Computed values

Formula & Symmetry & Case & Method & Remark & Result \\
\hline
Hf$_5$Si$_4$ & P4$_1$2$_1$2, tetragonal & - & HISS & - & mean density of states in a window of roughly ±0.4 eV centred on E$_F$ 0.394 states/eV per atom \\
low-temperature CrI$_3$ & - & two-dimensional structure, thickness 1 layer & r2SCAN+rVV10 & - & ionization energy 6.10 eV \\
La$_3$AuGa$_3$Ge$_2$(10$\bar{1}$0) slab & P$\bar{6}$2m, hexagonal & 6.3-Å-thick slab & HISS & - & calculated E$_g$ 0.00 eV \\
Ba2Cd & I4/mmm & Al substituting for Cd, 1 in 9 & r²SCAN & - & energy of substitution 0.39 eV \\
TiMoMn$_4$ & F$\bar{4}$3m, cubic & neutral Ti-on-Mo antisite (Ti$_{Mo}$), 24-atom supercell, elemental reference states & PBEsol & - & formation enthalpy -0.64 eV \\
Ti$_2$GaN & - & thin film exposing the (11$\bar{2}$0) face, thickness t ≈ 9 Å (ordered-cell indices), Hf substitution at the outermost Ti sites & LDA & doubtful & work function φ 3.02 eV \\
Pd$_3$Ag$_4$(010) slab & Immm, orthorhombic & 7.9-Å-thick slab & r²SCAN & - & work function φ 4.63 eV \\
GeSi2 & P63/mmc & neutral Ge vacancy, 36-atom cell, Si-rich & PET-OMat-S (machine-learned potential) & - & formation enthalpy 2.46 eV \\
Zr$_4$PtSi(101) slab & P4/mcc, tetragonal & 4.2-Å-thick slab & WC & - & work function φ 3.36 eV \\
TiHf$_6$Zr$_2$ & Amm2, orthorhombic & - & PET-OMAD-S (machine-learned potential) & - & G$_{VRH}$ 42.87 GPa; E$_{VRH}$ 112.9 GPa; highest zone-center phonon frequency of the computed cell 171.9 cm-1; energy relative to the composition-weighted average of TiZr$_8$ and TiHf$_8$ in their P6/mmm forms -9.512 meV/atom; Poisson's ratio (Voigt–Reuss–Hill average) 0.317; longitudinal sound speed in the polycrystalline material 3.749 km/s \\
La$_3$Rh$_2$CuIn$_3$(10$\bar{1}$0) slab & P$\bar{6}$2m, hexagonal & 6.5-Å-thick slab & vdW-DF2 & doubtful: it includes the strain energy of another functional's geometry & γ$_{surf}$ 0.80 J/m^2 \\
TiIrGe & P$\bar{6}$2c, hexagonal & neutral Ir vacancy (V$_{Ir}$) (10-fold site), 36-atom supercell, elemental reference states & SCAN & doubtful: it includes the strain energy of another functional's geometry & formation enthalpy 3.27 eV \\
Y$_2$IrSi$_2$(100) slab & P4/mbm, tetragonal & 6.4-Å-thick slab & r²SCAN & - & mean density of states in a window of roughly ±0.2 eV centred on E$_F$ 0.790 states/eV per atom \\
Fr$_2$HgF$_2$Cl$_2$ & I4/mmm, tetragonal & - & PBEsol & - & second-order elastic constant C$_{13}$ 7.11 GPa; second-order elastic constant C$_{33}$ 28.63 GPa; second-order elastic constant C$_{44}$ 2.35 GPa; Poisson's ratio (Voigt–Reuss–Hill average) 0.337 \\
Pt3Si & C2/m & - & PBEsol & - & cell volume per atom 14.6 Å3/atom \\
Al2Rh2Ni3Ag & P-4m2 & - & PBEsol & - & cell volume per atom 12.7 Å3/atom \\
Na3LiCa4Tl4Sn4 & P-43m & - & PET-MAD-S 1.6 (machine-learned potential) & - & ΔE$_f$ -0.44 eV/atom \\
Ca$_2$NH & Fd$\bar{3}$m, cubic & - & HSE06 & - & ΔE$_f$ -0.79 eV/atom \\
ScSbS$_3$ & P2$_1$/m, monoclinic & - & LDA & - & cell volume per atom 21.7 Å3/atom \\
Ta$_2$Ru & Cmcm, orthorhombic & neutral Ru vacancy (V$_{Ru}$), 36-atom supercell & r²SCAN & - & mean outward displacement of first-shell atoms from the defect site -0.074 Å; maximum host-atom displacement 0.096 Å \\
Hf$_3$Pt$_2$PdZnIn$_2$ & Cm, monoclinic & - & HSE06 & - & mean density of states in a window of roughly ±0.4 eV centred on E$_F$ 0.249 states/eV per atom \\
Y5AuSe4 & I4/m & La substituting for Y (next to 2 Au and 4 Se), 1 in 20 & PBEsol & - & energy of substitution 0.00 eV \\
Ag2Cu3Al8 & Cmmm & (110) surface, 13.7 Å film & OFR2 & - & mean density of states in a window of roughly ±0.2 eV centred on E$_F$ 0.331 states/eV per atom \\
CrB-type NiB & - & Ni-site As (As$_{Ni}$), 1/12 substitution & MACE-MPA-0 (machine-learned potential) & - & energy of substitution 4.13 eV \\